Computed values

| compound | method | interface energy [J/m²] |
|---|---|---|
| Au2Bi on ZnO(0001) | r2SCAN | 0.79 |
| YPt2 contact on BAs (001) | r2SCAN | 0.54 |
| HfOs contact on Si (111) | r2SCAN | 0.99 |
| BeAu contact on ZnO (000-1) | r2SCAN | -3.14 |
| WN contact on InAs (110) | r2SCAN | -0.81 |
| Er3Si5 contact on Si (110), with Be segregation | r2SCAN | 0.49 |
| Pt3In contact on CdS (000-1) | r2SCAN | 0.77 |
| ScIn3 on 6H-SiC(0001) | r2SCAN | 1.21 |